Computed values

We ran r2SCAN with HSE06 band edges on a niobium-on-hafnium substitution in MgHf2O5 (space group #63) and found that its ε(2−/3−) − Ev is 6.45 eV and its Ec − ε(2−/3−) is 0.00 eV.

When Ti2CrCo (space group #123) is calculated with r2SCAN, the mean atomic spin moment of chromium including its induced spin density is 1.08 μB and the mean atomic spin moment of cobalt including its induced spin density is 1 μB.

We ran r2SCAN shifted to the HSE06 gap on Ba3CdIrO6 (space group #167) and found that its refractive index n (λ = 589 nm) is 1.42.

We ran r2SCAN on Ba5Sr2 (space group #12) and found that its cohesion energy is 2.00 eV/atom, its N(EF) is 0.92 per eV per atom, its band value of the electronic specific heat coefficient is 15.12 mJ/(mol K²) and its calculated density is 3.25 g/cm3.

We ran r2SCAN with HSE06 band edges on interstitial K in beta-Ga2O3 (space group C2/m) and found that its ε(+/0) − Ev is 4.15 eV and its Ec − ε(+/0) is 0.03 eV.

We ran r2SCAN+U+rVV10 on Cu2AuF8 (space group #2) and found that its N(EF) with SOC is 0.67 per eV per atom.

When Tl4CrSe4 (space group #12) is calculated with r2SCAN with spin–orbit coupling, the local orbital moment on Cr with [0.11 0 1] as the spin quantisation axis is -0.011 μB and the Cr orbital moment for magnetization along the b axis is -0.022 μB.

When Ho6FeSb2 (space group #189) is calculated with r2SCAN+rVV10, the energy above hull (E_hull) is 11 meV per atom.

We ran r2SCAN with HSE06 band edges on a tungsten-on-niobium substitution in tetragonal YNbO4 (at the chemical potential limit most favorable to the defect) and found that its energy of defect formation with the Fermi level at the gap centre is -0.92 eV.

We ran r2SCAN with spin–orbit coupling on Sc3Ni8Pd (space group R3m) and found that its magnetocrystalline anisotropy energy per unit volume is -0.028 MJ/m³ and its anisotropy energy E_ani is -0.0034 meV per magnetic atom.

We ran r2SCAN+rVV10 on Sr2CuAl (space group #160) and found that its Al quadrupolar coupling constant CQ (absolute value) is 7.40 MHz and its maximum aluminum nuclear quadrupole resonance (NQR) frequency is 2.22 MHz.

We ran r2SCAN+rVV10 with HSE06 band edges on a Ca2SnO4(010) (Pbam)/Bi2O2Se(112) (I4/mmm) junction and found that its conduction-band edge of the film above that of the substrate is 0.95 eV.

Experimentally, the interface of Ge with GaP has a conduction band offset of 0.77 eV (in size, (110) face, amorphous Ge on GaP(110), photoemission). We ran HSE06 on a Ge(110) (Fd-3m)/GaP(110) (F-43m) junction (remark: this method missed its lab check) and found that its conduction-band edge of the film above that of the substrate is -0.42 eV.

When HfCoAl (space group #189) is calculated with r2SCAN, the Curie-Weiss temperature θCW is 203 K.

When HfIr4Zn2Sn (space group #123) is calculated with r2SCAN, the EFG Vzz (Hf) is -6.26 ×10²¹ V/m², the Hf quadrupolar coupling constant CQ (absolute value) is 510 MHz, the maximum hafnium nuclear quadrupole resonance (NQR) frequency is 109 MHz, the EFG Vzz (Ir) is 15.4 ×10²¹ V/m² and the ηQ(Ir) is 0.13.

When W on Bi's site in Sr2Bi2O7 (space group Imma) (site 4d at 0.25 0.25 0.75, in equilibrium with the phases into which the crystal would decompose) is calculated with r2SCAN with HSE06 band edges (remark: further charges may be stable), the defect formation energy ΔHD,q (q = +1, EF = EV) is -1.28 eV and the defect formation energy ΔHD,q (q = 0, EF = EV) is 0.38 eV.

We ran r2SCAN with spin–orbit coupling on CaIrIn4 (space group #51) (remark: The undoped crystal's own electrons and holes change the coefficient by 10 μV/K or more up to 10²¹ per cm³ at 300 K, up to 10²¹ at 600 K and up to 10²¹ at 900 K, and the second set's often at heavier doping and lower temperature too. Those values hang on the overlap, and on giving electrons and holes the same relaxation time. HSE06 gives these bands no gap) and found that its Seebeck coefficient at zero doping and T = 300 K is 1 μV/K, its Seebeck coefficient at zero doping and T = 600 K is 3 μV/K and its Seebeck coefficient at zero doping and T = 900 K is 5 μV/K.

We ran r2SCAN+rVV10 on amorphous Ge7Te31Se62 (at.%) and found that its energy of formation is 0.028 eV/atom.

We ran r2SCAN on Sr2(CN2)Cl2 (space group #12) (T/K = 600) and found that its intragrain lattice thermal conductivity along a for a grain size of 100 nm is 2.3 W/m·K and its grain-interior phonon thermal conductivity parallel to c at 100 nm grain size is 1.6 W/m·K.

We ran r2SCAN with spin–orbit coupling on Ni2VSn (space group C2/m) and found that its magnetocrystalline anisotropy energy per unit volume is 0.010 MJ/m³ and its anisotropy energy E_ani is 0.0035 meV per magnetic atom.

We ran r2SCAN on SmCo2In (space group #51) and found that its heat of formation is -0.27 eV/atom.

When Zr3Ti4 (space group #176) is calculated with r2SCAN, the number of interstitial electrons per formula unit is 0.18.

When the 197Au Mössbauer spectrum of Au6In2Si (space group R-3m) is calculated with r2SCAN, the quadrupolar splitting for Au is -1.11 mm/s, the EFG Vzz (Au) is -9.89 ×10²¹ V/m² and the ηQ(Au) is 0.58.

When the Mössbauer hyperfine parameters of 193Ir in Co3Ir2 (space group #166) is calculated with r2SCAN, the quadrupolar splitting for Ir is 0.79 mm/s, the EFG Vzz (Ir) is 5.10 ×10²¹ V/m² and the ηQ(Ir) is 0.00.

When Ba2PdPt4Sn3 (space group #115) is calculated with r2SCAN, the Pd quadrupolar coupling constant CQ (absolute value) is 8.48 MHz and the maximum palladium nuclear quadrupole resonance (NQR) frequency is 2.54 MHz.

When a PbSe(100) (Fm-3m)/Sc2O2S(0001) (P63/mmc) junction is calculated with r2SCAN+rVV10 with HSE06 band edges (remark: this method missed its lab check), the conduction-band edge of the film above that of the substrate is -1.63 eV.

When electrons in hexagonal Ge2Sb2Te5 (space group P-3m1) is calculated with HSE06 with spin–orbit coupling, the Seebeck coefficient at 600 K and a carrier concentration of 1e+18 cm⁻³ is -90 μV/K, the Seebeck coefficient at 600 K and a carrier concentration of 1e+20 cm⁻³ is -156 μV/K and the Seebeck coefficient at 600 K and a carrier concentration of 1e+21 cm⁻³ is -108 μV/K.

When Cs2Hg2GeBr4 (space group #139) is calculated with r2SCAN+rVV10 shifted to the HSE06 gap, the direct-transition absorption coefficient α(589 nm) is 18 per μm.

We ran r2SCAN on Al2SeO6 (space group Pnnm) and found that its electron effective mass including polaronic renormalisation is 1.2 m_e.

We ran r2SCAN on the 197Au Mössbauer spectrum of Sc3Au2Al3 (space group P-62m) and found that its quadrupolar splitting for Au is 1.67 mm/s, its EFG Vzz (Au) is 15.7 ×10²¹ V/m² and its ηQ(Au) is 0.00.

When a manganese-on-titanium substitution in La2TiO5 (space group #62) is calculated with r2SCAN with HSE06 band edges (remark: further charges may be stable), the ε(2+/+) − Ev is 0.87 eV, the Ec − ε(2+/+) is 4.25 eV, the ε(+/0) − Ev is 1.65 eV and the Ec − ε(+/0) is 3.48 eV.

When FrCuMnF6 (space group P-1) is calculated with r2SCAN+U shifted to the HSE06 gap, the direct absorption edge (α = 1 μm⁻¹) is 3.57 eV, the theoretical absorption threshold measured from the band-gap energy is 0.08 eV, the direct absorption edge (α = 10 μm⁻¹) is 4.09 eV, the direct-transition absorption coefficient α(589 nm) is 0.00 per μm and the η_max of an ideal 0.5 μm thick solar cell (direct transitions only) is 0.9 %.